First-principles data

According to r²SCAN, the (10-11) surface plane of Ti2NbO6 in No. 162 has a vacuum work function of 4.24 eV.

According to r²SCAN, the (310) surface of Sc5SiSe4 in I4/m has a vacuum work function of 3.18 eV.

At the GGA-PBEsol level, the (02-21) surface plane of Ni2GaAl2 in No. 164 (non-spin-polarized) shows a vacuum work function of 4.29 eV.

At the r²SCAN level, the (021) surface plane of Pd2PtCu in No. 65 shows a vacuum work function of 5.25 eV.

At the r²SCAN level, the (103) surface plane of TiIr3Al2 in No. 123 shows a vacuum work function of 4.87 eV.

At the r²SCAN level, the (021) surface plane of Ba4Cu3Mn2O4S4 in No. 72 shows a vacuum work function of 2.94 eV.

According to r²SCAN, the (130) surface plane of SrRh2Ga3 in No. 63 has a vacuum work function of 3.64 eV.

According to r²SCAN, the (10-10) surface of Ta3GaC2 in P63/mmc has a vacuum work function of 3.84 eV.

According to r2SCAN+D4, the (01-15) surface plane of Sb8Se3 in No. 166 has a vacuum work function of 4.34 eV.

At the r²SCAN level, the (130) surface plane of Hf3BeN in No. 63 shows a vacuum work function of 3.92 eV.

At the r²SCAN level, the (11-20) surface of W6Mo in R-3 shows a vacuum work function of 4.37 eV.

At the r²SCAN level, the (001) surface plane of MnTiSe4 in No. 10 shows a vacuum work function of 5.53 eV.